First-principles data

At the r2SCAN+rVV10 level, Na3Pr2HoSe6 in C2/m shows an electron DOS effective mass of 1.3 mₑ, a conduction-band effective DOS at 300 K of 3.6e+19 cm⁻³, an energy difference between the first and second conduction bands of 0.34 eV, a hole effective mass m$_p$* of 1.1 mₑ, a m*$_{DOS}$,h of 2.7 mₑ and a hole effective density of states (Nv) at 300 K of 1.1e+20 cm⁻³.
When MgGa2O4 (spinel, Fd-3m) is measured, the refractive index is 1.88 (single crystal, at 600 nm, ellipsometry). At the r2SCAN shifted to the HSE06 gap level, MgGa2O4 in Cm shows a RI (long-wavelength limit) of 1.82, an ε$_∞$ of 3.32, a 589 nm refractive index of 1.85, a long-wavelength birefringence of 0.010, a birefringence at a wavelength of 589 nm of 0.009 and an Abbe number (ν$_d$) of 46.
According to r2SCAN, CaCe2PdPt2Pb3 in Amm2 has a formation enthalpy of -0.88 eV atom⁻¹.
At the r2SCAN+U level, triclinic Fe$_2$CrTi$_3$(PO$_4$)$_6$ in P1, triclinic shows an E above hull of 4 meV per atom and a volumetric mass density of 3.32 g/cm3.